{"compound": "hydroxylated monoclinic HfO2(-111), with 2.3 terminal OH and 2.3 bridging OH per nm²", "system": "surface Hf atom (bonded to 6 O, and to O of the adsorbate; 1.8 Å below the adsorbate-free surface's top heavy atom; one of 2 alike) beside the adsorbed product of the step OH* + CF3COOH → O2CCF3* + H2O, coverage 0.76 per nm²", "method": "HSE06 ΔSCF on r2SCAN+rVV10 geometries", "remark": "its lab check passed, but had no case like this; its calibration, in a metal, may not carry over; the product may have lower forms; less sure for a transition metal in a compound", "Hf 4f7/2 binding energy (referenced to the vacuum level of the adsorbate-free surface, calibrated to one measured line) [eV]": 21.45}